Simulation summary

* baddeleyite-type hafnium oxide, substitutional Rh on the Hf site (Rh_Hf), q = -2, S = 1/2, approximately C1 symmetry: HSE06 total net spin on hafnium atoms 0.01 electrons, total net spin on oxygen atoms 0.17 electrons, total net spin on rhodium atoms 0.82 electrons